formula & symmetry & system & method & result \\
\hline
orthorhombic Sr$_2$Ta$_2$O$_7$ & Cmcm & (010)-oriented surface, outermost layer Sr, subsurface 2 O & DFT-r2SCAN & outward relaxation of surface Sr atoms relative to the slab center -0.64 Å \\
hexagonal LaAuGe & P6$_3$mc & (10$\bar{1}$0)-oriented surface, outermost layer a half layer of La, subsurface AuGe & DFT-r2SCAN & outward relaxation of surface La atoms relative to the slab center -0.25 Å \\